Calculated properties

Within PET-OMAD-S (machine-learned potential), tetragonal LiCuIn2S4 (space group I-4, No. 82) (remark: without LO-TO splitting) is found to have an ω_max(Γ) of 390 cm⁻¹.

triclinic Cs4FeO3 (space group P-1, No. 2) was studied in PBE+U, where its a-axis lattice constant equals 7.215 Å, its b-axis length equals 7.222 Å and its lattice constant c equals 10.16 Å.

orthorhombic CaHfCo5Ni5 (space group Cmm2, No. 35) (-1.2% [010] uniaxial strain) was studied in DFT (LDA), where its longest Hf bond length in the first coordination shell equals 3.050 Å and its average Poisson strain equals 0.390 %.

tetragonal PtS (space group P4_2/mmc, No. 131) (ε_biax = -0.75% in the (001) plane) was studied in DFT-PBE, where its lowest zone-center optical phonon frequency (negative if imaginary) equals 104.5 cm⁻¹.